First-principles data

Q: What does r2SCAN give for NiCu<sub>2</sub> [I4/mmm] (+1.6% (001) biaxial strain) (remark: doubtful)?
A: The DOS near E<sub>F</sub> (about ±0.2 eV) is 0.587 states/eV per atom.

Task: estimate the PBE result for Ba<sub>2</sub>AgAuAs<sub>2</sub> [P-6m2] (remark: doubtful).
Answer: DOS near E<sub>F</sub> (about ±0.2 eV) 0.043 states/eV per atom

Q: What does PBE give for Ru<sub>2</sub>Cu<sub>2</sub>Al [I4/mmm]?
A: The DOS near E<sub>F</sub> (about ±0.2 eV) is 1.073 states/eV per atom.

Task: estimate the PW91 result for WNb<sub>3</sub> [P4/mmm].
Answer: DOS near E<sub>F</sub> (about ±0.2 eV) 1.084 states/eV per atom and Fermi-surface average of v<sub>F</sub> 5.602 10⁵ m/s

Q: What does PBEsol give for Sr<sub>2</sub>FeSeO<sub>6</sub> [Fm-3m]?
A: The DOS near E<sub>F</sub> (about ±0.2 eV) is 0.100 states/eV per atom, the degree of spin polarisation around E<sub>F</sub> is 34.23 % and the highest spin moment of any atom is 3.507 Bohr magnetons.

Task: estimate the r2SCAN result for Ge2InGaTe5 [P3m1].
Answer: DOS near E<sub>F</sub> (about ±0.2 eV) 0.290 states/eV per atom

Task: estimate the LDA result for Ru<sub>5</sub>GeSi<sub>4</sub> [R-3m].
Answer: DOS near E<sub>F</sub> (about ±0.2 eV) 0.149 states/eV per atom

Task: estimate the LDA result for AuSn4 [Ccce] (-1.2% uniaxial strain along [001]).
Answer: DOS near E<sub>F</sub> (about ±0.2 eV) 0.412 states/eV per atom and uniaxial stress (+ tensile, − compressive) -1.213 GPa

Q: What does WC+SOC give for WGe [P-6m2]?
A: The DOS near E<sub>F</sub> (about ±0.2 eV) is 0.287 states/eV per atom and the Fermi-surface average of v<sub>F</sub> is 4.621 10⁵ m/s.

Task: estimate the PBE+D3(BJ) result for TaSTe [P-6m2] (remark: doubtful).
Answer: DOS near E<sub>F</sub> (about ±0.2 eV) 1.114 states/eV per atom

Task: estimate the PBEsol result for CsBaInP2 [P-4m2] (remark: doubtful).
Answer: DOS near E<sub>F</sub> (about ±0.2 eV) 0.086 states/eV per atom

Task: estimate the PBEsol result for AuCu<sub>3</sub>Sn<sub>4</sub> [P2/m] (+3% strain along [100], no Poisson relaxation) (remark: doubtful: the k-mesh, or the interpolation on it, may be too coarse).
Answer: DOS near E<sub>F</sub> (about ±0.2 eV) 0.342 states/eV per atom

Q: What does PBEsol+D3(BJ) give for LiC [P6<sub>3</sub>/mmc] (remark: doubtful)?
A: The DOS near E<sub>F</sub> (about ±0.2 eV) is 0.441 states/eV per atom.

Q: What does PBEsol give for Fe<sub>4</sub>Co<sub>3</sub>Ni [Cmmm] (uniaxial strain ε = -1.5% along [010])?
A: The DOS near E<sub>F</sub> (about ±0.2 eV) is 0.975 states/eV per atom, the degree of spin polarisation around E<sub>F</sub> is -69.17 % and the highest spin moment of any atom is 2.809 Bohr magnetons.

Task: estimate the LDA result for δ′-NbN [P63/mmc].
Answer: DOS near E<sub>F</sub> (about ±0.2 eV) 0.197 states/eV per atom, Fermi-surface average of v<sub>F</sub> 4.906 10⁵ m/s and energy difference ΔE vs. the rock salt (B1) structure -152.6 meV/atom

Q: What does r2SCAN give for hcp titanium?
A: The DOS near E<sub>F</sub> (about ±0.2 eV) is 0.837 states/eV per atom and the Fermi-surface average of v<sub>F</sub> is 3.338 10⁵ m/s.

Q: What does LDA give for Nb<sub>2</sub>Ru<sub>4</sub>CuAl<sub>3</sub> [Amm2] (+1.6% (010) biaxial strain)?
A: The DOS near E<sub>F</sub> (about ±0.2 eV) is 0.502 states/eV per atom, the E<sub>strained</sub> − E<sub>unstrained</sub> is 7.216 meV/atom and the half-trace of the in-plane stress tensor (compression negative) is 4.999 GPa.

Q: What does r²SCAN+rVV10 give for HgMn<sub>3</sub>S<sub>4</sub> [P-3m1] (P = 1.5 GPa)?
A: The DOS near E<sub>F</sub> (about ±0.2 eV) is 0.416 states/eV per atom, the degree of spin polarisation around E<sub>F</sub> is 69.84 % and the highest spin moment of any atom is 3.792 Bohr magnetons.

Task: estimate the RPBE result for IrNi<sub>2</sub>Si<sub>6</sub> [I4/mmm] (P = 4.5 GPa).
Answer: DOS near E<sub>F</sub> (about ±0.2 eV) 0.176 states/eV per atom

Task: estimate the PBEsol result for Bi<sub>3</sub>Sb<sub>2</sub>Te<sub>5</sub> [R-3m] (P = 3 GPa).
Answer: DOS near E<sub>F</sub> (about ±0.2 eV) 0.518 states/eV per atom

Q: What does PBE give for IrWO<sub>5</sub> [Amm2]?
A: The DOS near E<sub>F</sub> (about ±0.2 eV) is 0.257 states/eV per atom.

Task: estimate the PBEsol result for Co3Pd [C2/m] (spins ferromagnetic).
Answer: DOS near E<sub>F</sub> (about ±0.2 eV) 0.993 states/eV per atom, Fermi-surface average of v<sub>F</sub> 3.015 10⁵ m/s, degree of spin polarisation around E<sub>F</sub> -72.34 % and highest spin moment of any atom 1.726 Bohr magnetons

Task: estimate the PBE result for LiErSe<sub>2</sub> [R-3m] (remark: doubtful).
Answer: DOS near E<sub>F</sub> (about ±0.2 eV) 3.807 states/eV per atom and degree of spin polarisation around E<sub>F</sub> -97.30 %

Task: estimate the r²SCAN+rVV10 result for SnNbS2Se2 [P3m1] (at 8 GPa).
Answer: DOS near E<sub>F</sub> (about ±0.2 eV) 0.443 states/eV per atom